Task: estimate the HSE06 result for the (V(In) + Ga(Zn)) complex in ZnGaInO4 (P2/m, No. 10) (Ga and Zn ordered in rows, charge -1, spin 1/2, on the In site with 6 O at a mean 2.19 Å, about Cs symmetry, nucleus: Ga with 5 O at 1.85 to 2.17 Å, 4.63 Å from the atom with the most spin, mean of 2 alike) (remark: the isotropic part lacks core polarization).
Answer: gallium-69 contact hyperfine constant -2.80 MHz and axial hyperfine coupling constant b of ⁶⁹Ga (with A∥ = a + 2b) 0.25 MHz

Q: What does RPBE give for the (31-42) twin boundary in Mg-type Re (remark: the same calculation in r2SCAN missed its lab check; may depend on the cell's size)?
A: The γGB is 1.690 J/m^2.

Task: estimate the HSE06 result for the point defect F(Si) in Si (net charge +1, off-centre F in the optimised geometry) (remark: from a small supercell, whose images affect the defect strongly; rough, as an atom is too loosely held to be harmonic; rough, as it relaxed to another structure than r2SCAN's; that move may be an artifact of one k-point; rough, as its distortion may be an artifact of one k-point).
Answer: F self-force constant along the softest principal axis 1.3 eV/Å², intermediate principal value of the onsite force-constant tensor Φii of the fluorine atom 2.0 eV/Å² and F self-force constant along the stiffest principal axis 21.8 eV/Å²

Task: estimate the optB88-vdW//rev-vdW-DF2 result for the fragmentation of surface-bound Al(N(CH3)2)(acac) into Al(N(CH3)2) and acetylacetonate adsorbates on IrAl(110) terminated by aluminum and iridium (acac: acetylacetonate) (remark: the same calculation in rev-vdW-DF2 missed its lab check; the saddle has no imaginary mode on a rigid slab; the surface itself rearranges; a much lower path may exist; DFT didn't follow the whole path).
Answer: activation energy from the adsorbed reactant 1.70 eV

Q: What does r2SCAN give for the point defect W(Hf) in baddeleyite-type HfO2 (overall spin moment 1 μB when the defect charge is +1, 2 μB when it is 0)?
A: The mass-weighted structural difference ΔQ = (Σ mi ΔR_i²)^½ between charge states +1 and 0 is 1.72 amu^½ Å and the ΔR_max between charge states +1 and 0 is 0.11 Å.

Task: estimate the B2GP-PLYP-D3(BJ)//ωB97X-D3(BJ) result for the gas-phase ion-pair formation e⁻ + AlMe2(O2CH) → AlMe2⁺ + O2CH⁻ + e⁻ (remark: not checked against measurements).
Answer: thermodynamic threshold (T = 0 K) 8.63 eV

Q: What does LAK on r²SCAN geometries give for an O atom (bonded to 3 In and 1 Zn; 3.24 Å from the defect) at interstitial H (charge -1; as H on metal; nearest metals In at 1.9 Å, In at 2.0 Å, Zn at 2.5 Å, Ga at 2.7 Å and Zn at 3.1 Å) in amorphous In-Ga-Zn oxide (In:Ga:Zn = 2:2:1) (remark: such values missed their lab check; a learned potential made the glass; usually not the lowest form at this charge; includes a lasting rearrangement of the glass)?
A: The ¹⁷O C_Q is -2.98 MHz.

Q: What does BEEF-vdW on rescaled rev-vdW-DF2 geometries give for P-substituted ZrSi2(021) (Si-terminated, one Si → P, site depth 5.3 Å) (axes c < a < b) (remark: the same calculation in rev-vdW-DF2 missed its lab check on pure metals)?
A: The substitutional impurity formation energy (μ_P set by gaseous PH3 minus 3/2 H2, μ_Si by bulk solid Si) is -0.42 eV.